First-principles data

chalcopyrite magnesium germanium diarsenide, Cr-on-Mg substitution (Cr_Mg) / HSE06 / transition level above valence band (+1/0): 0.03 eV / transition level below conduction band (+1/0): 1.50 eV / transition level above valence band (0/-1): 1.29 eV / transition level below conduction band (0/-1): 0.24 eV
Al4(P2S6)3 in C2, interstitial H atom (H_i), in the growth that favours it most / r²SCAN+rVV10 with HSE06 band edges / formation energy with Fermi level in mid gap: 1.30 eV
BaCu2Se2 in Pnma, neutral Cu vacancy, site 4c at 0.08 0.25 0.46, Cu-rich / r²SCAN / formation energy: -0.3 eV
Sr3VO6 in Cmc21, (010)-oriented surface, terminated by 2 O over O, V and 3 Sr and, on the other side, terminated by 2 O over O, V and 2 Sr / r²SCAN / mean surface energy: 0.83 J/m² / empty surface states below conduction bottom: 0.25 eV / mean tensile surface stress averaged over directions: -0.5 N/m